Calculated properties

r2SCAN+rVV10 gives TaPtCu (No. 187) a density of states within about 0.2 eV of the Fermi level of 0.543 states/eV per atom, a mean Fermi velocity of 5.774 10⁵ m/s, a Drude plasma energy (mean over directions) of 6.151 eV, a Drude plasma energy (in the basal plane) of 5.458 eV, a Drude plasma energy (along c) of 7.343 eV and a resistivity times mean free path, ρλ (mean over directions) of 8.636 10⁻¹⁶ Ω m².

HISS gives HfAuCuIn (No. 216) a density of states within about 0.2 eV of the Fermi level of 0.271 states/eV per atom and a mean Fermi velocity of 8.817 10⁵ m/s.